Simulation summary

At the PBE level, rutile HfO2 shows a theoretical Eg of 4.1 eV. In the lab, HfO2 (monoclinic, P21/c) shows a band gap of 5.8 eV.